First-principles data

quadruple perovskite SmCu3Mn4O12 (#204) by r2SCAN+U => interband contribution to ε2 at 0.5 eV 4.6, interband contribution to ε2 at 0.75 eV 2.1, interband contribution to ε2 at 1 eV 1.5, interband contribution to ε2 at 1.25 eV 1.4, interband contribution to ε2 at 1.5 eV 2.1, interband contribution to ε2 at 2 eV 3.5
MgTe (#166) by r2SCAN+rVV10 => E_f -0.94 eV per atom; vs experimental value: MgTe (phase not stated): formation enthalpy -209.3 kJ/mol (298.15 K)
PdTcBr6 (#12) by r2SCAN+rVV10 => separation of the two highest valence bands in the VBM spin channel 0.16 eV
C6H9NO5S (#4) by r2SCAN+rVV10 shifted to the HSE06 gap => direct-transition absorption onset at α = 1 × 10⁴ cm⁻¹ 4.94 eV, theoretical onset–gap separation (E_onset − E_gap) 0.03 eV, direct-transition absorption onset at α = 10 × 10⁴ cm⁻¹ 5.12 eV, direct absorption coefficient at 589 nm 0.00 per μm, ideal solar cell efficiency for a 0.5 μm thick absorber with direct absorption only 0.0 %
Li7Nb8O24 (P1) by HSE06 hybrid DFT => largest sphere-integrated O moment magnitude 0.77 Bohr magnetons
Sr2ZrIrO6 (#87) by r2SCAN meta-GGA => interband contribution to ε2 at 3 eV 1.1, interband contribution to ε2 at 5 eV 1.7
Sr4Ca4Co5Fe3O24 (P1) by r2SCAN+U => Fermi-level DOS projected onto Sr 4d orbitals (per eV per Sr atom) 0.003, Fermi-level DOS projected onto Ca 3d orbitals (per eV per Ca atom) 0.005, Fermi-level DOS projected onto Co 3d orbitals (per eV per Co atom) 0.11, Fermi-level DOS projected onto Fe 3d orbitals (per eV per Fe atom) 0.098, Fermi-level DOS projected onto O 2p orbitals (per eV per O atom) 0.12
Mn2CuAl (#99) by r2SCAN meta-GGA => site-projected magnetic moment of Cu 0.05 Bohr magnetons, site-projected magnetic moment of Al 0.05 Bohr magnetons
Ba2LaCu5S6 (#12) by r2SCAN meta-GGA => effective mass of holes in the b direction 0.62 mₑ, valence-band hole effective mass at an angle of 19° to the reciprocal axis c* 2.6 mₑ, effective hole mass along a direction 19° from the a axis 4.7 mₑ
TlTiSbO4 (#11) by r2SCAN+rVV10 shifted to the HSE06 gap => direct-transition absorption onset at α = 1 × 10⁴ cm⁻¹ 4.23 eV, theoretical onset–gap separation (E_onset − E_gap) 0.08 eV, direct-transition absorption onset at α = 10 × 10⁴ cm⁻¹ 4.33 eV, direct absorption coefficient at 589 nm 0.00 per μm, ideal solar cell efficiency for a 0.5 μm thick absorber with direct absorption only 0.0 %
C11H12O6 (#2) by r2SCAN+rVV10 => bandgap pressure coefficient αP -122 meV/GPa, theoretical band gap volume deformation potential 1.58 eV, theoretical direct band gap deformation potential ∂Eg,dir/∂ln V 1.11 eV, modulus of hydrostatic compression 13.0 GPa
Ag4ZnIn (#123) by r2SCAN meta-GGA => In 5p electron count per atom (filled states) 2.4, occupied In 5p band center relative to the Fermi level -3.54 eV
Hf2FeIr (#225) by r2SCAN meta-GGA => d ln M/d ln V 1.76, modulus of hydrostatic compression 187 GPa
FeCo2Rh9 (#123) by r2SCAN meta-GGA => EFG Vzz (Fe) -0.75 ×10²¹ V/m², (Vxx − Vyy)/Vzz at the Fe site 0.00, EFG Vzz (Co) 0.36 ×10²¹ V/m², (Vxx − Vyy)/Vzz at the Co site 0.00, Co quadrupolar coupling constant CQ (absolute value) 3.63 MHz, position of the highest-frequency peak in the cobalt NQR spectrum 0.778 MHz
Cd4ZnTe5 (R3m) by r2SCAN+rVV10 => bandgap pressure coefficient αP 64.1 meV/GPa, theoretical band gap volume deformation potential -2.79 eV, theoretical direct band gap deformation potential ∂Eg,dir/∂ln V -2.79 eV, modulus of hydrostatic compression 43.6 GPa
Co2Br3Cl (#25) by HSE06 hybrid DFT => largest sphere-integrated Co moment magnitude 2.60 Bohr magnetons